According to MACE-MPA-0 (machine-learned potential), tetragonal lanthanum dicarbide (I4/mmm, no. 139) (-0.8% uniaxial strain along [001]) (remark: without LO-TO splitting) has a maximum zone-center phonon frequency (no LO-TO splitting) of 1682 cm-1.

At the DFT-PBE level, MgCd2HgS4 (Amm2) shows a bulk modulus of 53 GPa.

According to DFT-PBE, LaIr₃ (R-3m, no. 166) (-0.8% biaxial strain in the (0001) plane) (remark: doubtful: the average over energy may be far from the value at the Fermi level itself, and can even change the other way) has a density of states within about 0.4 eV of the Fermi energy of 0.861 states/eV per atom.

At the GFN1-xTB (tight binding) level, Al₃P₂As (P3m1, no. 156) shows a polycrystalline shear modulus in the Voigt-Reuss-Hill approximation of 34.58 GPa, an E_Hill of 88.93 GPa, an elastic constant C11 of 123.6 GPa, an elastic constant C12 of 46.39 GPa, an elastic constant C13 of 37.74 GPa and an elastic constant C33 of 131.3 GPa.